Calculated properties

compound  system  method  remark  binding energy to the wall (positive if they attract) [eV]  size of its energy difference between the two domains [eV]
hydrogen ion (proton) bound to O at the 180° ferroelectric domain wall on (110) in polar orthorhombic (Pca2₁) Hf0.5Zr0.5O2  tetragonal pattern switched across the wall, aligned polar layers, cations layer-ordered with planes alternating along c, charge state +1, defect position (0.25, 0.75, 0.25) relative to the non-polar parent cell, O site of coordination 3, one defect per 74 Å² of wall  r2SCAN on r2SCAN+rVV10 geometries  not checked against measurements; uncorrected for its images' field, which can attract the wall  0.149  0.000
W on the Hf sublattice at the 180° domain boundary on (100) in polar orthorhombic HfO2 (Pca2_1, No. 29)  reversed tetragonal distortion with in-register polar layers, q = +2, site (0, 0, 0) of the nonpolar parent cell, 51 Å² of wall per defect  PBEsol on r2SCAN+rVV10 geometries  not checked against measurements; uncorrected for its images' field, which can attract the wall  0.160  0.003